{"formula": "bare Cu2O(111) surface", "case": "surface Cu atom (bonded to O, and to Cl of the adsorbate; 0.7 Å below the adsorbate-free surface's top heavy atom) beside reacted SiH2Cl2 (split into ClH2Si (on Cu and O) and Cl (on Cu)), adsorbed at an areal density of 0.81/nm²", "xc": "HSE06 ΔSCF on r2SCAN+rVV10 geometries", "remark": "its lab check passed, but had no case like this; another termination may be more stable; the surface is metastable, as it has a lower form; includes a rearrangement of the slab; other products may be lower; less sure for a transition metal in a compound", "core-level Cu 2p3/2 binding-energy shift (relative to the substrate's own line) [eV]": 0.35}